HfAl2O5 glass, one He atom, lowest-energy site in one cell, centered 2.37 Å from the nearest atom of the pristine glass, shortest contact He–O 2.41 Å
functional: r2SCAN+rVV10
remark: not checked against measurements; a learned potential made the glass
dissolution energy (referenced to the free gas, negative if favorable): 0.27 eV
vibrational zero-point contribution to the solution energy E_sol: 0.06 eV

RhAl (space group Pm-3m, no. 221), C bound to the Al vacancy, 1 Al and 4 Rh around C, counting Al vacancy formation relative to pure Al, C chemical potential set by diamond
functional: DFT-r2SCAN
remark: not checked against measurements
energy of solution ΔE_sol (ZPE not included): 6.01 eV

CoAl (space group Pm-3m, no. 221), C bound to the Al vacancy, C adjacent to 4 Co and 1 Al, including the cost of creating the vacancy, CH4 as C source with H2 as by-product, elemental reservoir for the removed Al
functional: PBEsol on rescaled r2SCAN geometries
remark: not checked against measurements; run without spin, though r2SCAN would give the crystal moments
energy of solution ΔE_sol (ZPE not included): 5.48 eV
solution energy E_sol with r²SCAN ZPE: 4.93 eV

GeS2 glass, one He atom, lowest-energy site in one cell, centered 3.64 Å from the nearest atom of the pristine glass, shortest contact He–S 3.65 Å
functional: rev-vdW-DF2 on r2SCAN+rVV10 geometries
remark: not checked against measurements; a learned potential made the glass
dissolution energy (referenced to the free gas, negative if favorable): -0.05 eV

an extra Co atom in amorphous Al2O3, charge -1, Fermi level at mid-gap, mean over cells' lowest sites
functional: DFT-r2SCAN
remark: not checked against measurements; a learned potential made the glass; the glass settled further in some cells
solution energy referenced to bulk Co: 4.32 eV
E_sol (ref. free Co atom): -0.31 eV

TiAl3 (space group I4/mmm), Ru on Al's site, the lowest of the inequivalent sites
functional: optB86b-vdW on r2SCAN geometries
remark: not checked against measurements
E_sol(Ru), μ_Ru = E_bulk(Ru), μ_Al = E_bulk(Al): 0.42 eV

amorphous SiO2, one Kr atom, at one cell's lowest site, centred 3.05 Å from the nearest atom of the undisturbed glass, closest contact Kr to O 3.13 Å
functional: PBE0-D3(BJ) on r2SCAN+rVV10 geometries
remark: not checked against measurements; a learned potential made the glass
dissolution energy (referenced to the free gas, negative if favorable): -0.15 eV

excess Ru atom dissolved in fluorosilicate glass (SiOF) at 7% F, net charge +1, Fermi energy at midgap, cell average over ground-state sites
functional: PBEsol on r2SCAN geometries
remark: not checked against measurements; the glass is a bond-switching model
solution energy referenced to bulk Ru: 6.02 eV
E_sol (ref. free Ru atom): -1.75 eV

organosilicate glass (SiCOH) with CH2 as a quarter of its bridges (modelled as Si32C16O48H32), one He atom, at one cell's lowest site, centred 2.35 Å from the nearest atom of the undisturbed glass, closest contact He to H 2.42 Å
functional: PBE0-D3(BJ) on r2SCAN+rVV10 geometries
remark: not checked against measurements; the glass is a bond-switching model
dissolution energy (referenced to the free gas, negative if favorable): -0.03 eV

interstitial Ni atom in amorphous hydrogenated silicon nitride, a-SiN:H, containing 20 at.% H, net charge +1, Fermi energy at midgap, cell average over ground-state sites
functional: PBEsol on r2SCAN geometries
remark: not checked against measurements; the glass is a bond-switching model
solution energy referenced to bulk Ni: 1.82 eV
E_sol (ref. free Ni atom): -3.64 eV

Si3N4 glass, one H2 molecule, lowest-energy site in one cell, centered 2.46 Å from the nearest atom of the pristine glass, shortest contact H–N 2.21 Å
functional: r2SCAN+rVV10
remark: not checked against measurements; a learned potential made the glass; for the intact gas, which may also react with the glass
dissolution energy (referenced to the free gas, negative if favorable): 0.17 eV
vibrational zero-point contribution to the solution energy E_sol: 0.14 eV

an extra Mg atom in amorphous Ta50Si20N30, relaxed from the largest voids, mean over sites
functional: DFT-r2SCAN
remark: not checked against measurements; a learned potential made the glass
solution energy referenced to bulk Mg: 0.80 eV

Al2O3 glass, one H2 molecule, lowest-energy site in one cell, centered 2.08 Å from the nearest atom of the pristine glass, shortest contact H–O 2.00 Å
functional: r2SCAN+rVV10
remark: not checked against measurements; a learned potential made the glass
dissolution energy (referenced to the free gas, negative if favorable): 0.17 eV
vibrational zero-point contribution to the solution energy E_sol: 0.19 eV

AuAl2 (space group Fm-3m), O trapped at a vacancy of Al, O next to 3 Al, one Au atom moved from its own site to a site of Al, including the vacancy's formation, O taken from H2O with release of H2, removed Al referred to the pure element
functional: r2SCAN+rVV10 on rescaled r2SCAN geometries
remark: not checked against measurements
energy of solution ΔE_sol (ZPE not included): 1.54 eV
solution energy E_sol with r²SCAN ZPE: 1.32 eV

amorphous sp²-bonded BN, one H2 molecule, at one cell's lowest site, centred 3.05 Å from the nearest atom of the undisturbed glass, closest contact H to B 2.97 Å
functional: r2SCAN+rVV10
remark: not checked against measurements; the glass is a bond-switching model; for the intact gas, which may also react with the glass
dissolution energy (referenced to the free gas, negative if favorable): -0.16 eV
vibrational zero-point contribution to the solution energy E_sol: 0.05 eV

Fe (space group Im-3m, no. 229), bound vacancy–carbon pair, ferromagnetic, C coordinated by 5 Fe, including the vacancy formation energy, referenced to CH4 with H2 released
functional: PBEsol on rescaled RPBE geometries
remark: not checked against measurements
energy of solution ΔE_sol (ZPE not included): 3.54 eV
energy of solution E_sol corrected for zero-point vibrations using RPBE frequencies: 2.97 eV

Ta3N5 glass, one H2O molecule, lowest-energy site in one cell, centered 2.33 Å from the nearest atom of the pristine glass, shortest contact H–N 2.20 Å
functional: PBE0-D3(BJ) on r2SCAN+rVV10 geometries
remark: not checked against measurements; a learned potential made the glass; for the intact gas, which may also react with the glass
dissolution energy (referenced to the free gas, negative if favorable): -0.50 eV

Ru (space group P6_3/mmc, no. 194), bound vacancy–fluorine pair, F neighboring 3 Ru, incl. vacancy formation, μ_F from HF with H2 as product
functional: RPBE on rescaled r2SCAN geometries
remark: not checked against measurements
energy of solution ΔE_sol (ZPE not included): 4.77 eV
solution energy E_sol with r²SCAN ZPE: 4.71 eV

Ta atom inserted into amorphous Ti42C17N41, initially placed in the largest voids and relaxed, averaged over sites
functional: DFT-r2SCAN
remark: not checked against measurements; a learned potential made the glass
solution energy referenced to bulk Ta: -0.25 eV

W (space group Im-3m), S trapped at a vacancy, S next to 9 W, including the vacancy's formation, S taken from H2S with release of H2
functional: RPBE on rescaled r2SCAN geometries
remark: not checked against measurements
energy of solution ΔE_sol (ZPE not included): 2.79 eV
solution energy E_sol with r²SCAN ZPE: 2.70 eV

an extra Mo atom in amorphous SiO2 with one OH group to six Si, charge 0, mean over cells' lowest sites
functional: DD-PBE0 on r2SCAN geometries
remark: not checked against measurements; the glass is a bond-switching model; this method may prefer other sites
E_sol (ref. free Mo atom): -2.14 eV

Ti3SiC2 (space group P6_3/mmc, no. 194), ruthenium interstitial
functional: DFT-r2SCAN
remark: not checked against measurements
solution energy of Ru relative to bulk Ru: 0.50 eV

porous organosilicate glass (SiCOH) with a CH3:Si ratio of 2:3 (Si27C18O45H54 model), one Cl2 molecule, lowest-energy site in one cell, centered 3.2 Å from the nearest atom of the pristine glass, shortest contact Cl–H 2.79 Å
functional: r2SCAN+rVV10
remark: not checked against measurements; the glass is a bond-switching model; for the intact gas, which may also react with the glass
dissolution energy (referenced to the free gas, negative if favorable): -0.49 eV
vibrational zero-point contribution to the solution energy E_sol: 0.02 eV

organosilicate glass (SiCOH) with one methyl group to each Si (modelled as Si22C22O33H66), one HCl molecule, at one cell's lowest site, centred 1.41 Å from the nearest atom of the undisturbed glass, closest contact H to O 1.78 Å
functional: r2SCAN+rVV10
remark: not checked against measurements; the glass is a bond-switching model
dissolution energy (referenced to the free gas, negative if favorable): -0.45 eV
vibrational zero-point contribution to the solution energy E_sol: 0.06 eV

ZrN (space group Fm-3m, no. 225), tin-for-zirconium substitution
functional: PBEsol on r2SCAN geometries
remark: not checked against measurements
E_sol(Sn), μ_Sn = E_bulk(Sn), μ_Zr = E_bulk(Zr): 6.25 eV

interstitial Ge atom in OSG (SiCOH) with two methyl groups per three Si atoms, net charge +2, Fermi energy at midgap, cell average over ground-state sites
functional: DFT-r2SCAN
remark: not checked against measurements; the glass is a bond-switching model
solution energy referenced to bulk Ge: 4.80 eV
E_sol (ref. free Ge atom): 0.92 eV

H-free amorphous silicon oxycarbide (9% C) with one extra In atom, total cell charge 0, mean over cells of the lowest-energy site
functional: DFT-r2SCAN
remark: not checked against measurements; the glass is a bond-switching model; charge or spin leaves the guest in some cells
solution energy referenced to bulk In: 1.55 eV
E_sol (ref. free In atom): -0.84 eV

TiSi2 (space group Fddd, no. 70), platinum-for-silicon substitution
functional: DFT-r2SCAN
remark: not checked against measurements
E_sol(Pt), μ_Pt = E_bulk(Pt), μ_Si = E_bulk(Si): 0.68 eV

Sn atom inserted into amorphous Al2O3, net charge +4, Fermi energy at midgap, cell average over ground-state sites
functional: DD-PBE0 on r2SCAN geometries
remark: not checked against measurements; a learned potential made the glass
E_sol (ref. free Sn atom): -0.46 eV

interstitial Mo atom in amorphous hydrogenated silicon nitride, a-SiN:H, containing 20 at.% H, total cell charge 0, mean over cells of the lowest-energy site
functional: PBEsol on r2SCAN geometries
remark: not checked against measurements; the glass is a bond-switching model; the glass settled further in some cells; this method may prefer other sites
solution energy referenced to bulk Mo: 2.83 eV
E_sol (ref. free Mo atom): -4.29 eV

an extra Y atom in amorphous SiO2, charge +2, Fermi level at mid-gap, mean over cells' lowest sites
functional: DD-PBE0 on r2SCAN geometries
remark: not checked against measurements; a learned potential made the glass; charge or spin leaves the guest in some cells
E_sol (ref. free Y atom): -5.41 eV

TaSi2 (space group P6_222, no. 180), lithium interstitial
functional: optB86b-vdW on r2SCAN geometries
remark: not checked against measurements
solution energy of Li relative to bulk Li: 2.59 eV